Simulation summary

formula & symmetry & system & method & remark & principal ²⁷Al hyperfine coupling of smallest magnitude [MHz] & intermediate-magnitude principal component of A(²⁷Al) [MHz] & aluminum-27 A-tensor principal value with the largest magnitude [MHz] \\
\hline
α-Al2O3 & R-3c & Ca on Al's site next to Si on Al's site, charge +1, spin 1/2, about C1 symmetry, nucleus: Al with 6 O at 1.80 to 2.01 Å, 2.0 Å from the atom with the most spin & DFT-HSE06 & the isotropic part lacks core polarization & -13.7 & -14.8 & -15.9 \\
AlN & - & magnesium–zirconium complex (MgAl–ZrAl), charge +1, spin 1/2, about Cs symmetry, nucleus: Al with 4 N at 1.89 to 1.90 Å, 2.85 Å from the atom with the most spin & DFT-HSE06 & rough, as it's sensitive to the k-mesh; the isotropic part lacks core polarization & 8.56 & 8.56 & 9.89 \\